Formula  Space group  Theory  Result
Ba3 Ga9 Rh2  No. 71  r²SCAN  mean Bader charge on barium atoms 1.20 e; mean Bader charge on rhodium atoms -0.91 e; mean Bader charge on gallium atoms -0.20 e
Ca2 La1 Zn6  No. 191  r²SCAN  mean Bader charge on calcium atoms 1.38 e; mean Bader charge on lanthanum atoms 1.38 e; mean Bader charge on zinc atoms -0.69 e
Se8 Ta1 V3  No. 166  r2SCAN+rVV10  mean Bader charge on tantalum atoms 1.87 e; mean Bader charge on vanadium atoms 1.40 e; mean Bader charge on selenium atoms -0.76 e
La2GaP  Cmcm  r2SCAN+rVV10  mean Bader charge on lanthanum atoms 1.52 e; mean Bader charge on gallium atoms -1.22 e; mean Bader charge on phosphorus atoms -1.82 e
Ce2 La3 N6 Pu1  No. 12  r²SCAN  mean Bader charge on lanthanum atoms 1.67 e; mean Bader charge on cerium atoms 1.85 e; mean Bader charge on plutonium atoms 1.86 e; mean Bader charge on nitrogen atoms -1.76 e
Ca1 F4 Na2  No. 141  r²SCAN  mean Bader charge on sodium atoms 0.89 e; mean Bader charge on calcium atoms 1.68 e; mean Bader charge on fluorine atoms -0.87 e
Ca1 O6 Se1 Ti1  No. 163  r²SCAN  mean Bader charge on calcium atoms 1.68 e; mean Bader charge on titanium atoms 2.34 e; mean Bader charge on selenium atoms 2.95 e; mean Bader charge on oxygen atoms -1.16 e
Al1 Rh1 Zr1  No. 62  r²SCAN  mean Bader charge on zirconium atoms 1.56 e; mean Bader charge on rhodium atoms -2.98 e; mean Bader charge on aluminum atoms 1.42 e
YbAu3Al7  R-3c  r²SCAN  mean Bader charge on ytterbium atoms 1.47 e; mean Bader charge on gold atoms -3.64 e; mean Bader charge on aluminum atoms 1.35 e
As2 Mn1 Rh1  No. 164  r²SCAN  mean Bader charge on manganese atoms 0.96 e; mean Bader charge on rhodium atoms -0.19 e; mean Bader charge on arsenic atoms -0.39 e
Nb1 Ta3 Zn8  No. 156  r²SCAN  mean Bader charge on tantalum atoms 0.62 e; mean Bader charge on niobium atoms 0.69 e; mean Bader charge on zinc atoms -0.32 e
Fe7 Mn1  No. 229  r²SCAN  mean Bader charge on manganese atoms 0.24 e; mean Bader charge on iron atoms -0.03 e
SrPdZn11  C2/m  r²SCAN  mean Bader charge on strontium atoms 1.32 e; mean Bader charge on palladium atoms -0.80 e; mean Bader charge on zinc atoms -0.05 e
Ga2 O1 Sc2 Y2  No. 139  r²SCAN  mean Bader charge on yttrium atoms 1.62 e; mean Bader charge on scandium atoms 1.47 e; mean Bader charge on gallium atoms -2.32 e; mean Bader charge on oxygen atoms -1.53 e
Cu8 Hf3  No. 62  r²SCAN  mean Bader charge on hafnium atoms 1.54 e; mean Bader charge on copper atoms -0.58 e
(H3O)F  Pnma  r2SCAN+rVV10  mean Bader charge on oxygen atoms -1.28 e; mean Bader charge on hydrogen atoms 0.69 e; mean Bader charge on fluorine atoms -0.78 e